{"formula": "Ti₂AlN (titanium aluminum nitride)", "sg": "P6₃/mmc, hexagonal", "case": "B interstitial migration", "xc": "PBEsol on rescaled r2SCAN geometries", "remark": "not checked against measurements", "diffusion barrier in the (001) plane without zero-point correction [eV]": 1.08, "Em in the (001) plane (incl. r2SCAN ZPE) [eV]": 1.07}
{"formula": "NiSi (nickel monosilicide)", "sg": "Pnma, orthorhombic", "case": "B interstitial migration", "xc": "r2SCAN meta-GGA", "remark": "not checked against measurements; one hop wasn't confirmed by a DFT saddle, so a barrier may be higher", "diffusion barrier in the (001) plane without zero-point correction [eV]": 1.06, "migration energy Em within the (001) plane including zero-point energy [eV]": 1.05}
{"formula": "WSi₂ (tungsten disilicide)", "sg": "I4/mmm, tetragonal", "case": "Cl interstitial migration", "xc": "r2SCAN+rVV10 on rescaled r2SCAN geometries", "remark": "not checked against measurements", "diffusion barrier in the (001) plane without zero-point correction [eV]": 1.57, "Em in the (001) plane (incl. r2SCAN ZPE) [eV]": 1.55}
{"formula": "TaB₂ (tantalum diboride)", "sg": "P6/mmm, hexagonal", "case": "C interstitial migration", "xc": "r2SCAN+rVV10 on rescaled r2SCAN geometries", "remark": "not checked against measurements; the real crystal is probably full of vacancies, unlike this ideal one", "diffusion barrier in the (001) plane without zero-point correction [eV]": 0.64, "Em in the (001) plane (incl. r2SCAN ZPE) [eV]": 0.59}
{"formula": "MoSi₂ (molybdenum disilicide)", "sg": "I4/mmm, tetragonal", "case": "H interstitial migration", "xc": "RPBE on rescaled r2SCAN geometries", "remark": "not checked against measurements", "diffusion barrier in the (001) plane without zero-point correction [eV]": 0.36, "Em in the (001) plane (incl. r2SCAN ZPE) [eV]": 0.36}
{"formula": "Nb₄N₃ (niobium nitride)", "sg": "I4/mmm, tetragonal", "case": "H interstitial migration", "xc": "r2SCAN meta-GGA", "remark": "not checked against measurements; a lower path may have been missed", "diffusion barrier in the (001) plane without zero-point correction [eV]": 3.30, "migration energy Em within the (001) plane including zero-point energy [eV]": 3.43}
{"formula": "HfB₂ (hafnium diboride)", "sg": "P6/mmm, hexagonal", "case": "N interstitial migration", "xc": "r2SCAN meta-GGA", "remark": "not checked against measurements; a lower path may have been missed", "diffusion barrier in the (001) plane without zero-point correction [eV]": 1.23, "migration energy Em within the (001) plane including zero-point energy [eV]": 1.22}
{"formula": "TiB₂ (titanium diboride)", "sg": "P6/mmm, hexagonal", "case": "F interstitial migration", "xc": "PBEsol on rescaled r2SCAN geometries", "remark": "not checked against measurements", "diffusion barrier in the (001) plane without zero-point correction [eV]": 1.24, "Em in the (001) plane (incl. r2SCAN ZPE) [eV]": 1.21}
{"formula": "Ta2N", "sg": "P-31m", "case": "He migration by the interstitial mechanism", "xc": "r2SCAN meta-GGA", "remark": "not checked against measurements; reaching this path from the most stable site may cost more", "diffusion barrier in the (001) plane without zero-point correction [eV]": 0.36, "migration energy Em within the (001) plane including zero-point energy [eV]": 0.32}